DFT results

Calculations on a single Sc-for-Ta substitution 3.7 Å deep in the N-terminated ε-TaN(10$\bar{1}$1) slab with BEEF-vdW on rescaled rev-vdW-DF2 geometries (remark: the same calculation in rev-vdW-DF2 missed its lab check on pure metals) yield an E$_f$(Sc_Ta) with respect to solid Sc and Ta of -1.31 eV.
Calculations on substitutional Ge on the Ta site in amorphous TaC (mean over sites) with r2SCAN (remark: not checked against measurements; a learned potential made the glass) yield a substitutional defect formation energy (bulk Ge and bulk Ta reservoirs) of 3.64 eV.
With BEEF-vdW on rescaled rev-vdW-DF2 geometries, we obtain for Ir in place of one Al atom in the top plane of the Al-terminated RuAl(100) surface (remark: the same calculation in rev-vdW-DF2 missed its lab check on pure metals) an E$_f$(Ir_Al) with respect to solid Ir and Al of 2.12 eV and an E$_{seg}$ (vs. equivalent site 5.8 Å deep, negative when this site is preferred) of -0.08 eV.
With RPBE on rescaled rev-vdW-DF2 geometries, we obtain for H substituting for one Si atom in the outermost atomic layer of Si-terminated IrSi(011) (axes b < a < c, H sits at the side of the vacancy, whose formation is included) (remark: the same calculation in rev-vdW-DF2 missed its lab check on pure metals) an E$_{subst}$(H_Si) relative to ½ H$_2$(g) and Si(s) of 1.69 eV.
With r2SCAN+rVV10 on rescaled rev-vdW-DF2 geometries, we obtain for Al-terminated NiAl(100) with one Ni atom 1.4 Å below the surface replaced by Si (remark: the same calculation in rev-vdW-DF2 missed its lab check on pure metals; the clean slab may be magnetic; metastable, as the impurity lies over 1 eV lower away from the site) a substitution energy of Si for Ni relative to solid Si and ferromagnetic bulk Ni of 2.10 eV.
Calculations on substitutional Pt at the Mo site 1.7 Å below the Si-terminated (10$\bar{1}$1) surface of hexagonal MoSi$_2$ with r2SCAN+rVV10 on rescaled rev-vdW-DF2 geometries (remark: the same calculation in rev-vdW-DF2 missed its lab check on pure metals) yield an E$_f$(Pt_Mo) with respect to solid Pt and Mo of 0.45 eV and an E$_{seg}$ (vs. equivalent site 4.6 Å deep, negative when this site is preferred) of -0.89 eV.
With BEEF-vdW on rescaled rev-vdW-DF2 geometries, we obtain for one indium atom incorporated on the cobalt sublattice of CoSi$_2$ at 3.8 Å below the Co/Si-terminated (110) face (remark: the same calculation in rev-vdW-DF2 missed its lab check on pure metals) an E$_f$(In_Co) vs. InH$_3$(g) − 3/2 H$_2$(g) and FM solid Co of 1.88 eV.
With BEEF-vdW on rescaled rev-vdW-DF2 geometries, we obtain for Zr in place of one Rh atom 2.2 Å below the stepped Rh(211) surface (remark: the same calculation in rev-vdW-DF2 missed its lab check on pure metals) an E$_f$(Zr_Rh) with respect to solid Zr and Rh of -2.57 eV and an E$_{seg}$ (vs. equivalent site 4.5 Å deep, negative when this site is preferred) of -0.54 eV.
With r2SCAN, we obtain for substitutional Na on the Zr site in amorphous Ni$_{50}$Zr$_{50}$ (mean over sites) (remark: not checked against measurements; a learned potential made the glass; only 2 sites gave a value) a substitutional defect formation energy (bulk Na and bulk Zr reservoirs) of 1.95 eV.
With RPBE on rescaled rev-vdW-DF2 geometries, we obtain for substitutional Cu at the Ti site 1.1 Å below the Si/Ti-terminated Ti$_5$Si$_3$(0001) surface (remark: the same calculation in rev-vdW-DF2 missed its lab check on pure metals) an E$_f$(Cu_Ti) with respect to solid Cu and Ti of 1.75 eV and an E$_{seg}$ (vs. equivalent site 3.8 Å deep, negative when this site is preferred) of 0.34 eV.
With BEEF-vdW on rescaled rev-vdW-DF2 geometries, we obtain for substitutional Nb at the Rh site 2.3 Å below the Al/Rh-terminated RhAl(110) surface (remark: the same calculation in rev-vdW-DF2 missed its lab check on pure metals) an E$_f$(Nb_Rh) with respect to solid Nb and Rh of 2.57 eV and an E$_{seg}$ (vs. equivalent site 4.3 Å deep, negative when this site is preferred) of -0.54 eV.
Calculations on C49-TiSi$_2$(021), Si-terminated, with one Si at 5.4 Å depth replaced by Ni (axes a < c < b) with r2SCAN+rVV10 on rescaled rev-vdW-DF2 geometries (remark: the same calculation in rev-vdW-DF2 missed its lab check on pure metals; the real surface would probably be partly covered by its own adatoms; not fully relaxed) yield an energy of substituting an atom from ferromagnetic solid nickel for silicon, with the removed atom going to solid silicon of 0.55 eV.
With RPBE on rescaled rev-vdW-DF2 geometries, we obtain for Sb in place of one Si atom 1.6 Å below the Ni/Si-terminated NiSi(010) surface (axes b < a < c) (remark: the same calculation in rev-vdW-DF2 missed its lab check on pure metals; metastable, as a structure with a displaced host atom lies lower) a ΔE$_{sub}$ (Sb from SbH$_3$(g) − 3/2 H$_2$(g), Si to Si(s)) of 0.44 eV and an E$_{seg}$ (vs. equivalent site 5.0 Å deep, negative when this site is preferred) of -0.11 eV.
Calculations on Sc-terminated ScSi(010) with one Si atom 5.4 Å below the surface replaced by Pd (axes c < a < b) with rev-vdW-DF2 (remark: this method missed its lab check on pure metals; run without spin, though it may be magnetic) yield an E$_f$(Pd_Si) with respect to solid Pd and Si of 0.52 eV.
Calculations on Co in place of one N atom 2.1 Å below the TiN(100) surface with rev-vdW-DF2 (remark: this method missed its lab check on pure metals; a lower state may have been missed; a lower magnetic state may have been missed) yield a substitution energy (Co taken from ferromagnetic solid Co, N returned to gaseous NH3 minus 3/2 H2) of 4.87 eV.
Calculations on Mn substituting for one Ru atom at a depth of 0.3 Å in Ru(10$\bar{1}$1) with BEEF-vdW on rescaled rev-vdW-DF2 geometries (remark: the same calculation in rev-vdW-DF2 missed its lab check on pure metals) yield an energy change on replacing one Ru with Mn (free-atom Mn and solid Ru references) of -3.56 eV and an E$_{seg}$ (vs. equivalent site 4.4 Å deep, negative when this site is preferred) of -0.26 eV.
With rev-vdW-DF2, we obtain for Zr in place of one Ni atom 2.0 Å below the ferromagnetic Ni(111) surface (remark: this method missed its lab check on pure metals) a substitution energy of Zr for Ni relative to solid Zr and ferromagnetic bulk Ni of -1.25 eV and an E$_{seg}$ (vs. equivalent site 4.0 Å deep, negative when this site is preferred) of -0.36 eV.
Calculations on Cu(111) with one top-layer Cu atom replaced by Sc with RPBE on rescaled rev-vdW-DF2 geometries (remark: the same calculation in rev-vdW-DF2 missed its lab check on pure metals) yield an E$_f$(Sc_Cu) with respect to solid Sc and Cu of -0.47 eV and an E$_{seg}$ (vs. equivalent site 4.1 Å deep, negative when this site is preferred) of -0.30 eV.
Calculations on substitutional La on the Ru site in amorphous Ru$_{50}$Zr$_{50}$ (mean over sites) with PBEsol on r2SCAN geometries (remark: not checked against measurements; a learned potential made the glass) yield a substitutional defect formation energy (bulk La and bulk Ru reservoirs) of 1.66 eV.
With RPBE on rescaled rev-vdW-DF2 geometries, we obtain for Sc in place of one Al atom in the top plane of the Al-terminated θ-CuAl2(001) surface (remark: the same calculation in rev-vdW-DF2 missed its lab check on pure metals; run without spin, though it may be magnetic) an E$_f$(Sc_Al) with respect to solid Sc and Al of -0.67 eV and an E$_{seg}$ (vs. equivalent site 4.7 Å deep, negative when this site is preferred) of 0.06 eV.
With PBEsol on r2SCAN geometries, we obtain for substitutional Zr on the Ta site in amorphous Ta$_{40}$W$_{35}$Si$_{25}$ (mean over sites) (remark: not checked against measurements; a learned potential made the glass; only 2 sites gave a value) a substitutional defect formation energy (bulk Zr and bulk Ta reservoirs) of -0.06 eV.
Calculations on substitutional Ge on the W site in amorphous W$_2$C (mean over sites) with PBEsol on r2SCAN geometries (remark: not checked against measurements; a learned potential made the glass) yield a substitutional defect formation energy (bulk Ge and bulk W reservoirs) of 1.02 eV.
Calculations on substitutional Si on the Zr site in amorphous Zr$_{41}$Si$_{11}$N$_{48}$ (mean over sites) with RPBE on r2SCAN geometries (remark: not checked against measurements; a learned potential made the glass) yield a substitutional defect formation energy (bulk Si and bulk Zr reservoirs) of 2.24 eV.
With BEEF-vdW on rescaled rev-vdW-DF2 geometries, we obtain for Ni substituting for one Mo atom at a depth of 4.6 Å in Mo(100) (remark: the same calculation in rev-vdW-DF2 missed its lab check on pure metals; run without spin, though it may be magnetic) an energy of substituting an atom from ferromagnetic solid nickel for molybdenum, with the removed atom going to solid molybdenum of 0.88 eV.